Computed values

formula	symmetry	method	result
Mo2RhAl	P4/mmm	r2SCAN+rVV10	density of states within about 0.4 eV of the Fermi level 0.652 states/eV per atom
Ni12ZnGe3 (nickel zinc germanide)	Im-3m	MACE-MPA-0 (machine-learned potential)	bulk modulus 178 GPa